First-principles data

According to GGA-PBE, PbCdSe₂ (space group P3m1) has a unit-cell edge length a of 4.428 Å, a unit-cell parameter c of 8.190 Å, a calculated density of 5.702 g/cm3 and an average nearest-neighbour interatomic distance of 2.759 Å. At the GGA-PBE level, MnP-type platinum monosilicide shows a unit-cell edge length a of 5.654 Å, a cell parameter along the b axis of 3.630 Å, a unit-cell parameter c of 5.996 Å, a calculated density of 12.04 g/cm3, an average nearest-neighbour interatomic distance of 2.437 Å and a shortest center-to-vertex distance in the Si coordination polyhedron of 2.437 Å. When PtSi (Pnma) is measured, a = 5.93 Å (oP8, on the paper's own axes) and the density is 12.4 g/cm³ (MnP type). According to GGA-PBEsol, GeSnSSe (space group R3m) has a unit-cell edge length a of 3.978 Å, a unit-cell parameter c of 19.88 Å, a calculated density of 5.530 g/cm3, an average nearest-neighbour interatomic distance of 2.729 Å, a shortest center-to-vertex distance in the Ge coordination polyhedron of 2.704 Å and a d_max from Ge to its first coordination shell of 2.831 Å. At the GGA-PBEsol level, AlBN2 (space group P-4m2) shows a unit-cell edge length a of 2.796 Å, a unit-cell parameter c of 4.126 Å, a calculated density of 3.389 g/cm3, an average nearest-neighbour interatomic distance of 1.693 Å, a shortest center-to-vertex distance in the B coordination polyhedron of 1.643 Å and a d_max from B to its first coordination shell of 1.643 Å. According to GGA-PBEsol, InGaPSb (space group P3m1) ((0001) plane strained biaxially by -1.2%) has a unit-cell edge length a of 4.174 Å, a unit-cell parameter c of 6.998 Å, a calculated density of 5.303 g/cm3, an average nearest-neighbour interatomic distance of 2.469 Å, a shortest center-to-vertex distance in the Sb coordination polyhedron of 2.599 Å and a d_max from Sb to its first coordination shell of 2.816 Å. According to GGA-PBEsol, CaCu5-type lanthanum pentanickel ((112̄0) plane strained biaxially by +3%) has a unit-cell edge length a of 4.993 Å, a unit-cell parameter c of 4.036 Å, a calculated density of 8.491 g/cm3, an average nearest-neighbour interatomic distance of 2.498 Å, a shortest center-to-vertex distance in the Ni coordination polyhedron of 2.390 Å and a d_max from Ni to its first coordination shell of 2.512 Å. Experiment gives unstrained LaNi5 (CaCu5 type, P6/mmm) a density of 8.3 g/cm³ (X-ray density from lattice constants). Experiment gives unstrained LaNi5 (P6/mmm) a = 5.017, c = 3.982 Å. According to GGA-PBEsol, silicon(IV) oxide (space group Fddd) (uniaxial strain ∥ [001]: +1.2%) has a unit-cell edge length a of 4.715 Å, a cell parameter along the b axis of 9.439 Å, a unit-cell parameter c of 14.98 Å, a calculated density of 2.395 g/cm3, an average nearest-neighbour interatomic distance of 1.617 Å and a shortest center-to-vertex distance in the O coordination polyhedron of 1.612 Å. In experiments on unstrained SiO2 (phase not stated), the density is 2.65 g/cm³ (crystalline). According to GGA-PBEsol, HfZrO3Se (space group Pmm2) has a unit-cell edge length a of 3.436 Å, a cell parameter along the b axis of 3.896 Å, a calculated density of 7.051 g/cm3 and an average nearest-neighbour interatomic distance of 2.115 Å. According to GGA-PBE, PdNi₇Ge₄Si₄ (space group Pm) ((001) plane strained biaxially by +2.25%) has a unit-cell edge length a of 5.944 Å, a cell parameter along the b axis of 3.476 Å, a unit-cell parameter c of 10.54 Å, a calculated density of 7.016 g/cm3, an average nearest-neighbour interatomic distance of 2.349 Å and a shortest center-to-vertex distance in the Si coordination polyhedron of 2.297 Å. At the GGA-PBEsol level, In5AlP6 (space group Cm) (-3% uniaxial strain along [001]) shows a unit-cell edge length a of 18.12 Å, a cell parameter along the b axis of 4.112 Å, a unit-cell parameter c of 7.973 Å, a calculated density of 4.510 g/cm3, an average nearest-neighbour interatomic distance of 2.467 Å and a shortest center-to-vertex distance in the P coordination polyhedron of 2.360 Å. According to PBE+D3(BJ), CdSnMgO₃ (space group P4mm) (pressurized to 2 GPa) has a unit-cell edge length a of 3.942 Å, a unit-cell parameter c of 10.55 Å, a calculated density of 6.147 g/cm3, an average nearest-neighbour interatomic distance of 2.117 Å, a shortest center-to-vertex distance in the O coordination polyhedron of 1.974 Å and a d_max from O to its first coordination shell of 2.290 Å. At the GGA-PBEsol level, Cu₂SnGeO₆ (space group R3) (pressurized to 4 GPa) shows a unit-cell edge length a of 5.120 Å, a unit-cell parameter c of 13.56 Å, a calculated density of 6.709 g/cm3, an average nearest-neighbour interatomic distance of 1.945 Å and a mean Cu-site bond distance (CN = 6) of 2.088 Å.